Calculated properties

At the GGA-PBEsol level, the (100) facet of YTi₂Rh₂ (I4/mmm) (t_film = 4.2 Å) shows a work function of 3.92 eV. At the HISS level, the (112̄0) facet of Ti₄SnN₂O (P6̄m2) (t_film = 7.6 Å) shows a work function of 3.42 eV. According to HSE, the (112̄0) facet of InAu₂Sb (R3̄m) (t_film = 10.4 Å) has a work function of 4.51 eV. At the r²SCAN level, a (0001) film of CrAl3 (about 9 Å thick, with Ga for the outermost Al) (remark: doubtful) shows a work function of 4.37 eV. According to r2SCAN+SOC, the (0001) facet of YbAl₂Ge₂ (P3̄m1) (t_film = 6.7 Å) has a work function of 4.15 eV. At the PBEsol+SOC level, a freestanding sheet of VSnS₂Se₂ (P2/m) (1 monolayer) shows a work function of 5.61 eV. At the r2SCAN+rVV10 level, the (010) facet of La₅Sn₂Ge (Pbam) (t_film = 19.0 Å) shows a work function of 2.67 eV. At the N12 level, the (110) facet of WMo₂Ge₄Si₂ (Fmm2) (t_film = 8.0 Å) shows a work function of 4.38 eV. According to GGA-PBEsol, Br at the S position (site 3 of 3) in a sheet of In₂S₃ (1 of 12 replaced) (remark: doubtful) has a work function of 4.31 eV. At the PBEsol+D4 level, the (11-20) surface of Li2UN2 (P-3m1) (3.4 Å film) shows a work function of 2.55 eV. According to LDA, the (110) facet of MgCo₃Al₂ (P4/mmm) (t_film = 6.1 Å) has a work function of 4.49 eV. At the BEEF-vdW level, the (110) surface of HfPdCu (I4mm) (9.5 Å film) shows a work function of 4.40 eV. At the r²SCAN level, the (101̄0) facet of Sc₃RuRh₂Ga₃ (P6̄2m) (t_film = 12.6 Å) shows a work function of 3.90 eV. At the r²SCAN level, the (110) facet of zircon-type YCrO₄ (t_film = 10.0 Å) shows a work function of 5.23 eV. At the HISS level, the (110) facet of Fe₄Pt (I4/m) (t_film = 4.6 Å) (remark: doubtful) shows a work function of 3.59 eV. According to GGA-PBEsol, the (10-10) surface of Y3Sb2S (P-3m1) (14.4 Å film) has a work function of 3.44 eV.